- tetragonal Co3Cu2Pd2Ni (space group P-4m2): EAM (force field) C44 80.60 GPa, polycrystalline Poisson's ratio ν (Hill average) 0.345, polycrystalline P-wave velocity 4.710 km s⁻¹, shear sound speed (polycrystalline) 2.288 km s⁻¹, Debye temperature derived from elastic moduli 331.4 K
- CsNa2As (space group Fm-3m): DFT-PBEsol C44 0.72 GPa
- hexagonal Pt5Au (space group P-62m), using the Pt5Cu cell parameters: EAM (force field) C44 51.47 GPa, polycrystalline Poisson's ratio ν (Hill average) 0.400, polycrystalline P-wave velocity 4.319 km s⁻¹, shear sound speed (polycrystalline) 1.766 km s⁻¹, Debye temperature derived from elastic moduli 244.4 K
- Hf2Cu2GeSiAs2 (space group P-4m2): PET-OMat-S (machine-learned potential) C44 65.11 GPa, polycrystalline Poisson's ratio ν (Hill average) 0.281, polycrystalline P-wave velocity 4.667 km s⁻¹, shear sound speed (polycrystalline) 2.574 km s⁻¹, Debye temperature derived from elastic moduli 336.8 K
- rhombohedral LuNi4Ga2Al (space group R-3m): SevenNet-0 (machine-learned potential) C44 23.54 GPa, polycrystalline Poisson's ratio ν (Hill average) 0.397, polycrystalline P-wave velocity 4.135 km s⁻¹, shear sound speed (polycrystalline) 1.707 km s⁻¹, Debye temperature derived from elastic moduli 237.9 K
- trigonal ordered HgS0.25Te0.75 (space group P3m1): DFT-r2SCAN C44 10.84 GPa, polycrystalline Poisson's ratio ν (Hill average) 0.371, polycrystalline P-wave velocity 2.798 km s⁻¹, shear sound speed (polycrystalline) 1.266 km s⁻¹, Debye temperature derived from elastic moduli 132.2 K
- tetragonal RuRhCo2Al4 (space group I4/mmm): PET-OMat-S (machine-learned potential) C44 121.7 GPa, polycrystalline Poisson's ratio ν (Hill average) 0.243, polycrystalline P-wave velocity 6.860 km s⁻¹, shear sound speed (polycrystalline) 3.997 km s⁻¹, Debye temperature derived from elastic moduli 567.4 K
- rhombohedral Co2Cu4Al (space group R3m): PET-OMat-S (machine-learned potential) C44 51.50 GPa, polycrystalline Poisson's ratio ν (Hill average) 0.323, polycrystalline P-wave velocity 5.237 km s⁻¹, shear sound speed (polycrystalline) 2.676 km s⁻¹, Debye temperature derived from elastic moduli 390.7 K
- tetragonal Ba4SbTe2Br (space group I4/mmm): PET-OMAD-S+D3(BJ) (machine-learned potential) C44 8.03 GPa, polycrystalline Poisson's ratio ν (Hill average) 0.283, polycrystalline P-wave velocity 3.169 km s⁻¹, shear sound speed (polycrystalline) 1.743 km s⁻¹, Debye temperature derived from elastic moduli 169.9 K
- tetragonal Mn14FeCo (space group P4/mmm): MACE-MPA-0 (machine-learned potential) C44 118.8 GPa, polycrystalline Poisson's ratio ν (Hill average) 0.287, polycrystalline P-wave velocity 5.359 km s⁻¹, shear sound speed (polycrystalline) 2.931 km s⁻¹, Debye temperature derived from elastic moduli 436.6 K
- cubic PtCuGaCd (space group F-43m): DFT-HSE06 C44 26.18 GPa, polycrystalline Poisson's ratio ν (Hill average) 0.459
- tetragonal PbCdSe2 (space group P4/mmm): PET-OMat-S (machine-learned potential) C44 16.88 GPa, polycrystalline Poisson's ratio ν (Hill average) 0.278, polycrystalline P-wave velocity 3.335 km s⁻¹, shear sound speed (polycrystalline) 1.851 km s⁻¹, Debye temperature derived from elastic moduli 204.5 K
- hexagonal CsLaS2 (space group P63/mmc): MACE-MPA-0 (machine-learned potential) C44 17.88 GPa, polycrystalline Poisson's ratio ν (Hill average) 0.268, polycrystalline P-wave velocity 3.864 km s⁻¹, shear sound speed (polycrystalline) 2.175 km s⁻¹, Debye temperature derived from elastic moduli 224.7 K
- rhombohedral KLiTlBi (space group R3m): PBEsol+D3(BJ) (remark: doubtful: it relaxed to a cell whose proportions differ from the given one's by over 8%) C44 13.16 GPa, polycrystalline Poisson's ratio ν (Hill average) 0.304, polycrystalline P-wave velocity 2.323 km s⁻¹, shear sound speed (polycrystalline) 1.234 km s⁻¹, Debye temperature derived from elastic moduli 132.3 K
- tetragonal Au2NiSn (space group P4/mmm): SevenNet-l3i5 (machine-learned potential) C44 13.44 GPa, polycrystalline Poisson's ratio ν (Hill average) 0.451, polycrystalline P-wave velocity 3.239 km s⁻¹, shear sound speed (polycrystalline) 0.968 km s⁻¹, Debye temperature derived from elastic moduli 126.6 K
- rhombohedral Mg2LuAu2Ga2 (space group R-3m): PET-OMat-S (machine-learned potential) C44 33.71 GPa, polycrystalline Poisson's ratio ν (Hill average) 0.305, polycrystalline P-wave velocity 3.571 km s⁻¹, shear sound speed (polycrystalline) 1.891 km s⁻¹, Debye temperature derived from elastic moduli 232.9 K
- tetragonal Cu2CoAl4 (space group P4/mmm): MACE-MPA-0 (machine-learned potential) C44 69.54 GPa, polycrystalline Poisson's ratio ν (Hill average) 0.314, polycrystalline P-wave velocity 6.390 km s⁻¹, shear sound speed (polycrystalline) 3.328 km s⁻¹, Debye temperature derived from elastic moduli 461.3 K
- tetragonal MnPtGa2 (space group P4/mmm): MACE-MPA-0 (machine-learned potential) (remark: not the ground state) C44 43.99 GPa, polycrystalline Poisson's ratio ν (Hill average) 0.357, polycrystalline P-wave velocity 4.339 km s⁻¹, shear sound speed (polycrystalline) 2.047 km s⁻¹, Debye temperature derived from elastic moduli 281.5 K
- tetragonal Rh2CoPb (space group I4/mmm): PET-OMat-S (machine-learned potential) C44 63.77 GPa, polycrystalline Poisson's ratio ν (Hill average) 0.357, polycrystalline P-wave velocity 4.167 km s⁻¹, shear sound speed (polycrystalline) 1.962 km s⁻¹, Debye temperature derived from elastic moduli 262.9 K
- CaLaRh4Ge4 (space group P4/mmm): MACE-MPA-0 (machine-learned potential) C44 45.22 GPa, polycrystalline Poisson's ratio ν (Hill average) 0.282, polycrystalline P-wave velocity 4.379 km s⁻¹, shear sound speed (polycrystalline) 2.412 km s⁻¹, Debye temperature derived from elastic moduli 301.2 K
- tetragonal CuVAl (space group I4mm): MACE-MPA-0 (machine-learned potential) C44 116.4 GPa, polycrystalline Poisson's ratio ν (Hill average) 0.336, polycrystalline P-wave velocity 6.071 km s⁻¹, shear sound speed (polycrystalline) 3.018 km s⁻¹, Debye temperature derived from elastic moduli 428.9 K
- rhombohedral La4AuAg2Ga (space group R-3m): SevenNet-l3i5 (machine-learned potential) C44 12.26 GPa, polycrystalline Poisson's ratio ν (Hill average) 0.378, polycrystalline P-wave velocity 3.005 km s⁻¹, shear sound speed (polycrystalline) 1.329 km s⁻¹, Debye temperature derived from elastic moduli 147.6 K
- tetragonal FePt5 (space group P4/mmm): MACE-MPA-0 (machine-learned potential) C44 76.43 GPa, polycrystalline Poisson's ratio ν (Hill average) 0.371, polycrystalline P-wave velocity 4.255 km s⁻¹, shear sound speed (polycrystalline) 1.924 km s⁻¹, Debye temperature derived from elastic moduli 260.8 K
- ZnRhTe (space group F-43m): SOGGA C44 24.00 GPa, polycrystalline Poisson's ratio ν (Hill average) 0.419, polycrystalline P-wave velocity 4.221 km s⁻¹, shear sound speed (polycrystalline) 1.579 km s⁻¹, Debye temperature derived from elastic moduli 201.5 K